First-principles data

DFT-PBEsol gives a Ta2O5(010) slab [Pmmn] (19.5-Å-thick slab) an average nearest-neighbor distance of 1.929 Å, a separation of the film's two opposite outermost atomic planes of 17.52 Å and a minimum nearest-neighbour distance of 1.880 Å.
DFT-PBE gives a NbTa2C3(010) slab [Immm] (4.5-Å-thick slab) an average nearest-neighbor distance of 2.148 Å, a separation of the film's two opposite outermost atomic planes of 2.290 Å and a minimum nearest-neighbour distance of 2.132 Å.
DFT-PBE predicts that the (110) surface of L10 CoPt [P4/mmm] (9.5 Å film) has an average nearest-neighbor distance of 2.608 Å, a separation of the film's two opposite outermost atomic planes of 7.582 Å and a minimum nearest-neighbour distance of 2.583 Å.
DFT-PBE predicts that the (110) surface of zinc-blende AlAs [F-43m] (4.1 Å film) has an average nearest-neighbor distance of 2.414 Å, a separation of the film's two opposite outermost atomic planes of 2.484 Å and a minimum nearest-neighbour distance of 2.414 Å.
DFT-PBE predicts that a K3P(10-11) slab [P63/mmc] (8.9-Å-thick slab) has an average nearest-neighbor distance of 3.332 Å, a separation of the film's two opposite outermost atomic planes of 9.376 Å and a minimum nearest-neighbour distance of 3.227 Å.
DFT-PBEsol gives an AlInNSb(11-20) slab [P3m1] (5.8-Å-thick slab) an average nearest-neighbor distance of 2.103 Å, a separation of the film's two opposite outermost atomic planes of 4.968 Å and a minimum nearest-neighbour distance of 1.799 Å.
DFT-PBEsol gives the (010) surface of monoclinic HfO2 [P21/c] (5.2 Å film) an average nearest-neighbor distance of 1.963 Å, a separation of the film's two opposite outermost atomic planes of 4.113 Å and a minimum nearest-neighbour distance of 1.913 Å.
DFT-PBEsol predicts that an epsilon-Fe(0001) slab (3.8-Å-thick slab) (remark: doubtful) has an average nearest-neighbor distance of 2.275 Å, a separation of the film's two opposite outermost atomic planes of 1.790 Å and a minimum nearest-neighbour distance of 2.275 Å.
DFT-PBEsol gives a (110) thin film of AlZnPd (thickness of about 8 Å, with substitution of the outermost Zn by Hg) an average nearest-neighbor distance of 2.531 Å, a z_max − z_min of the atomic positions of 7.816 Å and a distance from a substituted site to the nearest host atom in the film of 2.737 Å.
PBE+D3(BJ) gives an ultrathin sheet of Bi2Sb2Se3Te3 [C2/m] (N = 2 layers) an average nearest-neighbor distance of 2.901 Å, a z_max − z_min of the atomic positions of 17.01 Å and a mean interlayer d-spacing of 9.752 Å.
DFT-PBE gives a Cd2SrSb2(11-20) slab [P-3m1] (4.8-Å-thick slab) an average nearest-neighbor distance of 2.956 Å, a separation of the film's two opposite outermost atomic planes of 2.902 Å and a minimum nearest-neighbour distance of 2.863 Å.
DFT-PBE predicts that a (001) thin film of ScSb (thickness of about 12 Å, with substitution of the outermost Sc by Al) has an average nearest-neighbor distance of 2.876 Å, a z_max − z_min of the atomic positions of 9.412 Å and a distance from a substituted site to the nearest host atom in the film of 2.775 Å.
DFT-PBEsol gives a (001)-oriented surface of galena (PbS) (5.9-Å-thick slab) an average nearest-neighbor distance of 2.656 Å, a separation of the film's two opposite outermost atomic planes of 2.810 Å and a minimum nearest-neighbour distance of 2.656 Å.
DFT-PBEsol gives a Sr3As4(010) slab [Fdd2] (4.4-Å-thick slab) an average nearest-neighbor distance of 2.755 Å, a separation of the film's two opposite outermost atomic planes of 2.720 Å and a minimum nearest-neighbour distance of 2.508 Å.
DFT-PBE predicts that a NiPtV(010) slab [Imm2] (5.5-Å-thick slab) has an average nearest-neighbor distance of 2.517 Å, a separation of the film's two opposite outermost atomic planes of 3.699 Å and a minimum nearest-neighbour distance of 2.494 Å.
DFT-PBE predicts that the (311) surface of W [Im-3m] (5.8 Å film) has an average nearest-neighbor distance of 2.602 Å, a separation of the film's two opposite outermost atomic planes of 4.885 Å and a minimum nearest-neighbour distance of 2.577 Å.